First-principles data

We ran DFT-LDA on inverse Heusler Mn2RuSi(110) surface (4.1 Å slab) and found that its work function is 4.35 eV.
When a (100) slab of VO2 (approximately 9 Å thick, with S on the outermost O sites) is calculated with RPBE, the work function is 5.82 eV.
We ran GGA-PBEsol on tetragonal TiIn(110) surface (P4/mmm) (6.3 Å slab) and found that its work function is 4.19 eV.
When monoclinic RuRh(100) surface (C2) (12.6 Å slab) is calculated with GGA-PBEsol, the work function is 4.84 eV.
When tetragonal PdNiGe(100) surface (P4/nmm) (9.1 Å slab) is calculated with GGA-PBE, the work function is 4.61 eV.
We ran GGA-PBEsol on a (001) film of CoP (about 11 Å thick, with B for the outermost P) and found that its work function is 4.94 eV.
When a (001) film of AlAs (about 8 Å thick) is calculated with GGA-PBEsol, the work function is 4.84 eV.
When B1 HfN(001) surface (4.5 Å slab) is calculated with GGA-PBEsol, the work function is 2.83 eV. Experimentally, HfN (Fm-3m) has a work function of 3.7 eV.
When monoclinic KNiS2(001) surface (C2/c) (10.2 Å slab) is calculated with AM05, the work function is 4.57 eV.
We ran GGA-PBEsol on trigonal Cu2HfP2(0001) surface (P-3m1) (18.2 Å slab) and found that its work function is 4.54 eV.
When tetragonal YFeNiSi2(100) surface (I-4m2) (3.8 Å slab) is calculated with RPBE (remark: doubtful), the work function is 3.80 eV.
When a two-dimensional crystal of monoclinic SbNbS4 (P2/m) (2-layer) is calculated with GGA-PBE, the work function is 5.60 eV.
We ran DFT-LDA on a two-dimensional crystal of rhombohedral NbSTe (R3m) (2-layer) (remark: doubtful) and found that its work function is 5.45 eV.
When the (010) surface of CaPtGa (Pnma) (8.8 Å film) is calculated with GGA-PBEsol, the work function is 3.62 eV.
When rhombohedral KBiS2(10-10) surface (R-3m) (3.6 Å slab) is calculated with PBE+D3, the work function is 3.73 eV.
We ran rev-vdW-DF2 on orthorhombic PtPdSi2(100) surface (Pmn2_1) (8.8 Å slab) and found that its work function is 5.04 eV.
When the (010) surface of NiSi (Pmmn) (6.5 Å film) is calculated with GGA-PBEsol, the work function is 4.90 eV. In experiments on NiSi (Pnma), the work function is 4.84 eV (approximate value).
We ran GGA-PBEsol on a (010) slab of PtNiSi2 (around 12 Å in thickness, indices relative to the ordered structure's axes, outermost Pt exchanged for Co) and found that its work function is 4.71 eV.
When hexagonal CoPd(11-20) surface (P-6m2) (5.3 Å slab) is calculated with GGA-PBEsol, the work function is 4.65 eV.
We ran GGA-PBE on hexagonal SiC(10-10) surface (P6_3/mmc) (5.0 Å slab) and found that its work function is 5.79 eV. Measurements on SiC (phase not stated) find a work function of 3.5 eV (effective Richardson value, thermionic emission).
We ran GGA-PBEsol on the point defect Pb_Sb in a sheet of BiSbTe3 (1 of 4 replaced) and found that its work function is 5.15 eV.
We ran GGA-PBEsol on rhombohedral NiFe(11-20) surface (R-3m) (7.4 Å slab) and found that its work function is 4.34 eV.
When a (11-20) slab of CoNiSi4 (t_film ≈ 9 Å, surface ∥ parent {110}_cubic, outermost Co → Ru) is calculated with GGA-PBEsol, the work function is 4.96 eV.
We ran r²SCAN on cubic Ca3Sr(111) surface (Pm-3m) (6.4 Å slab) and found that its work function is 2.87 eV.
When monoclinic KFeSe2(001) surface (C2/c) (10.4 Å slab) is calculated with GGA-PBE (remark: not the ground state), the work function is 4.54 eV.
When trigonal NbRu3Al2(10-10) surface (P-3m1) (7.5 Å slab) is calculated with GGA-PBE, the work function is 4.33 eV.
We ran DFT-LDA on hexagonal VMoN2(11-20) surface (P-6m2) (5.7 Å slab) and found that its work function is 4.29 eV.
We ran GGA-PBE on orthorhombic CoNiAl2(001) surface (Cmcm) (6.1 Å slab) and found that its work function is 4.80 eV.
When body-centered cubic V(110) surface (8.4 Å slab) is calculated with GGA-PBEsol, the work function is 4.90 eV. Experiment gives V (Im-3m) a work function of 4.44 eV (contact potential).
We ran GGA-PBEsol on monoclinic Ni2Al5(110) surface (C2/m) (10.6 Å slab) and found that its work function is 4.12 eV.
We ran optB88-vdW on hexagonal TiPdGe(10-10) surface (P-62m) (7.6 Å slab) and found that its work function is 4.38 eV.
We ran GGA-PBE on a (11-20) slab of SrGe2 (approximately 8 Å thick, with La on the outermost Sr sites) and found that its work function is 3.87 eV.